{"formula": "SiO2(101) (α-cristobalite, 4.9 single silanols/nm²)", "case": "band of the O-H stretch of weakly hydrogen-bonded OH bonded to Si (the lower in wavenumber of 2 such; one mode per cell) at the reacting site before the step O-HfBr3* + NH3 → O-HfBr2(NH2)* + HBr (earlier: HfBr4 binds at O-H and loses Br as HBr), slab model with a cell area of 1.6 nm²", "xc": "r2SCAN+rVV10", "remark": "not checked against measurements", "infrared intensity (per cell, field normal to the surface) [km/mol]": 120}
{"formula": "Si(110) surface with all other sites capped by H", "case": "band of the scissor of PH2 bonded to Ge (one mode per cell) at the reacting site after the step PH3(g) → PH2* + H* (at two bonded surface atoms (bare Ge and bare Ge)), slab model with a cell area of 1.3 nm²", "xc": "r2SCAN+rVV10", "remark": "not checked against measurements; the product may have lower forms", "infrared intensity (per cell, field normal to the surface) [km/mol]": 0.2}
{"formula": "clean (110) surface of molybdenum", "case": "band of the up-and-down vibration of H bonded to three Mo (mixed with the in-plane vibration of H bonded to three Mo; one mode per cell) at the reacting site after the step N2H4 → NHNH2* + H* (N2H4 dissociates at a bond to H), slab model with a cell area of 1.1 nm²", "xc": "DFT (PBEsol)", "remark": "not checked against measurements; the product may have lower forms", "infrared intensity (per cell, field normal to the surface) [km/mol]": 0.6}
{"formula": "NH2/NH-terminated β-Si3N4(0001) (6.0 NH2 nm⁻², 6.0 NH nm⁻²)", "case": "band of the scissor of NH2 bonded to Hf and Si (3 modes per cell) at the reacting site after the step N-HfCl3* + N2H4 → N-HfCl2(NHNH2)* + HCl (earlier: HfCl4 binds at N-H and loses Cl as HCl), slab model with a cell area of 1.5 nm²", "xc": "rev-vdW-DF2", "remark": "not checked against measurements; the product may have lower forms", "infrared intensity (per cell, field normal to the surface) [km/mol]": 35}
{"formula": "clean (0001) surface of ruthenium", "case": "band of the C-H stretch of CH bonded to two C and Ru (the higher in wavenumber of 2 such; one mode per cell) at the reacting site after the step Cu(acac)2 → Cu(acac)* + acac*, slab model with a cell area of 1.0 nm²", "xc": "r2SCAN+rVV10", "remark": "not checked against measurements; the product may have lower forms", "infrared intensity (per cell, field normal to the surface) [km/mol]": 2.2}
{"formula": "hydrogen-covered (100) face of Si0.5Ge0.5 (2×1 phase, one H bound to each dimer atom)", "case": "band of the antisymmetric C-H stretch of CH3 bonded to N (mixed with the antisymmetric C-H stretch of CH3 bonded to C; the higher in wavenumber of 2 such; one mode per cell) at the reacting site after the step Si-H* + Hf(NEtMe)4 → Si-Hf(NEtMe)3* + HNEtMe, slab model with a cell area of 1.2 nm²", "xc": "rev-vdW-DF2", "remark": "not checked against measurements; one random arrangement of the alloy; the product may have lower forms", "infrared intensity (per cell, field normal to the surface) [km/mol]": 0.0}